DFT results

Crystal & System & Functional & Remark & Net Rh growth per cycle (100 °C) [atoms/nm²] & Net Rh growth per cycle (200 °C) [atoms/nm²] & Net Rh growth per cycle (300 °C) [atoms/nm²] & Net Rh growth per cycle (400 °C) [atoms/nm²] \\
\hline
Rh-on-Rh(111) thermal ALD with (C2H5C5H4)Rh(CO)2 dosed before HCHO in each cycle & doses: 10 Pa for 2 s then 100 Pa for 10 s, with 5 s purges & a mean-field microkinetic model on optB88-vdW//rev-vdW-DF2 (worse than guessing on published processes) & this model missed its lab check; the model has no sink for the precursor's carbon, so any that stays limits growth; self-limited growth, with solid C favoured & 1.2 & 0.43 & 1.2 & 14 \\